At the harmonic transition-state theory on RPBE//rev-vdW-DF2 level, cyclo[CCH₂CH₂CHCHCH₂CH₂CH](ads) + O(ads) → cyclo[CCH₂CH₂CHCHCH₂CHCH](ads) + OH(ads) on Rh(100) shows a log10 of the site-normalized forward rate constant in s⁻¹ at unit coverages, 200 °C of 1.7, a log10 of the site-normalized forward rate constant in s⁻¹ at unit coverages, 300 °C of 3.6, a log10 of the site-normalized forward rate constant in s⁻¹ at unit coverages, 400 °C of 4.9 and a log10 of the reverse rate constant in s⁻¹ at 300 °C, per site at unit coverages of -1.4.

At the harmonic transition-state theory on RPBE//rev-vdW-DF2 level, the reaction SiH3OC(CH3)(CHC(CH3)(O))* → acac* + SiH3* on Ru(10-11) (acac: acetylacetonate) (remark: a lower, chelated state may have been missed; the path may rise further; it probably has a faster way to split; only an estimate, as no saddle converged) shows a log10 of the forward rate constant in s⁻¹ at 200 °C of 11.0, a log10 of the forward rate constant in s⁻¹ at 300 °C of 11.3 and a log10 of the forward rate constant in s⁻¹ at 400 °C of 11.5.

According to harmonic transition-state theory on rev-vdW-DF2, RuCl₄* + Al* → AlCl* + RuCl₃* on RuAl(110) (mixed Al/Ru termination) (remark: this method missed its lab check on barriers) has a log10 of the site-normalized forward rate constant in s⁻¹ at unit coverages, 200 °C of 7.2, a log10 of the site-normalized forward rate constant in s⁻¹ at unit coverages, 300 °C of 8.3, a log10 of the site-normalized forward rate constant in s⁻¹ at unit coverages, 400 °C of 9.1 and a log10 of the reverse rate constant in s⁻¹ at 300 °C, per site at unit coverages of 6.8.

At the harmonic transition-state theory on optB88-vdW//rev-vdW-DF2 level, AlI₃* → AlI₂* + I* on a NiAl(110) slab (Al/Ni-terminated) with a preadsorbed Cp coverage of 3.7 nm⁻² (surface cell area 1.64 nm²) (remark: the same calculation in rev-vdW-DF2 missed its lab check on clean surfaces' barriers; an adsorbed state may be short-lived; it may split as it lands; the barrier may be too high, as the path starts above the reactants' lowest state; the saddle has no imaginary mode on a rigid slab; may be too fast, as any rise to the separated fragments isn't counted) shows a log10 of the forward rate constant in s⁻¹ at 200 °C of -4.8, a log10 of the forward rate constant in s⁻¹ at 300 °C of -1.8 and a log10 of the forward rate constant in s⁻¹ at 400 °C of 0.3.

At the harmonic transition-state theory on optB88-vdW//rev-vdW-DF2 level, the dissociation of adsorbed CH₃OH to adsorbed CH₂OH and H on Ir(111) with 3.1 preadsorbed acetylacetonate ligands per nm² (1.61 nm² cell, acac: acetylacetonate) (remark: the same calculation in rev-vdW-DF2 missed its lab check on clean surfaces' barriers; the layer has a lower arrangement that the search missed; the search may have missed a lower arrangement of the layer) shows a log10 of the forward rate constant in s⁻¹ at 200 °C of -2.9, a log10 of the forward rate constant in s⁻¹ at 300 °C of -0.6, a log10 of the forward rate constant in s⁻¹ at 400 °C of 1.0 and a log10 of the reactive uptake coefficient at 300 °C, excluding site blocking by the layer of -12.2.

According to harmonic transition-state theory on optB88-vdW//rev-vdW-DF2, the reaction AlCl3I* → AlCl2I* + Cl* on Al/Cu-terminated θ-CuAl2(101) (remark: the same calculation in rev-vdW-DF2 missed its lab check on barriers) has a log10 of the forward rate constant in s⁻¹ at 200 °C of 12.4, a log10 of the forward rate constant in s⁻¹ at 300 °C of 12.4, a log10 of the forward rate constant in s⁻¹ at 400 °C of 12.4 and a log10 of the reverse rate constant in s⁻¹ at 300 °C, per site at unit coverages of 7.9.